{"compound": "reaction Ru(PhEt)(chd)* → Ru(cyclo[C(CHCH3)CHCHCHCHCH])(chd)* + H* on Ru(10-11)", "system": "PhEt: ethylbenzene, chd: 1,3-cyclohexadiene", "method": "rev-vdW-DF2", "remark": "this method puts whole depositions too far uphill", "reaction energy with each species adsorbed separately [eV]": -3.48}
{"compound": "CH2C(N)CH2O* → CH2C(N)CHO* + H* on Cu(111)", "method": "r²SCAN+rVV10//rev-vdW-DF2", "remark": "not checked against measurements", "reaction energy with each species adsorbed separately [eV]": 0.16}
{"compound": "the reaction Rh(CH2CHCH2)(CO)2* → Rh(CH2CHCH)(CO)2* + H* on Rh(111)", "method": "optB88-vdW//rev-vdW-DF2", "remark": "this method puts whole depositions too far uphill", "reaction energy with each species adsorbed separately [eV]": -0.02}
{"compound": "reaction ScCp2* + H* → Sc(Cp)* + CpH* on Al/Sc-terminated Al3Sc(111)", "method": "r²SCAN+rVV10//rev-vdW-DF2", "remark": "this method puts whole depositions too far uphill", "reaction energy with each species adsorbed separately [eV]": 0.79}